r2SCAN meta-GGA gives Au4 Cu2 O3 in Pm (remark: the magnetic order is undecided) a net moment of 0.2 μB/atom.
r2SCAN meta-GGA gives Rh1 Sb1 Y1 in P6_3mc a density of 8.05 g/cm³, an energy above competing phases of 51 meV/atom, a cohesive energy of 5.10 eV/atom and a states at Fermi level of 0.63 per eV per atom.
HSE06 hybrid DFT predicts that Ca1 O2 V1 in R-3m has a theoretical least direct gap of 3.33 eV.
r2SCAN+rVV10 predicts that RuNb2O7 in Pnna has a net moment of 0.0 μB/atom.
r2SCAN+rVV10 gives Cd1 Na4 O3 in Cc a theoretical band gap of 1.4 eV.
r2SCAN meta-GGA predicts that Cu1 Ga1 Mn2 in Fm-3m has a largest atomic moment of 3.75 μB, a magnetisation of 0.00 T, a size of the spin polarisation at Fermi level of 0.00 % and a lead of parallel spins over the best other order of -9 meV per magnetic atom.
r2SCAN meta-GGA predicts that the (010) facet of Ce6 Fe2 Ga1 in C2/m has a surface energy of 0.9 J/m2.
r2SCAN+rVV10 gives As5 Cd1 Cu1 Si3 in C222_1 a net moment of 0.0 μB/atom.
As measured, Cr3S4 (C2/m) has a formation enthalpy of -0.8872 eV/atom (brezinaite, 298.15 K). r2SCAN meta-GGA gives brezinaite (Cr3S4) an energy of formation of -1.0 eV/atom.
r2SCAN+U gives NiZr2O5 in P21/c a density of 5.85 g/cm³ and an energy above competing phases of 69 meV/atom.
r2SCAN meta-GGA gives C1 Sn2 in I4_1/amd a net moment of 0.0 μB/atom.
the RPA on the spins' coupling (on r2SCAN+U's orbitals) predicts that Cr2 O3 in R32 has a lead of parallel spins by the RPA of -86 meV per magnetic atom.